| formula | space group | functional | incompressibility [GPa] |
|---|---|---|---|
| In4TeSeS2 | #8 | rVV10 | 26 |